Simulation summary

Crystal  Symmetry  Case  Method  Substitution energy [eV]
Mg3Cd3Se2Te4  P3m1  In(Mg) defect (site 2 of 3), 1 in 9  PET-MAD-S 1.6 (machine-learned potential)  1.8